Computed values

According to r2SCAN+SOC, a substitutional Ge impurity at the Bi site (site 2 of 2) in LiIrBi₂O₆ (space group R3, no. 146) (on 1 of 6 sublattice sites) has a density of states within about 0.4 eV of the Fermi level of 0.336 states/eV per atom.
According to WC, a neutral vacant Ga site (site 1 of 4) in Ga₂B₂P₃Sb (space group P1, no. 1) (32-site supercell) has a theoretical gap between filled and empty levels of 0.000 eV.
According to HSE, Cd substituting for Hg (site 5 of 5) in Hg5SeTe4 (space group Cm) (1 in 15) (remark: doubtful: it includes the strain energy of another functional's geometry) has a substitution energy of -0.6 eV.
At the r²SCAN level, the (101) surface plane of ZrV₂Ga₄ (space group I4/mmm, no. 139) (t_film = 4.0 Å) shows a density of states within about 0.2 eV of the Fermi level of 0.943 states/eV per atom.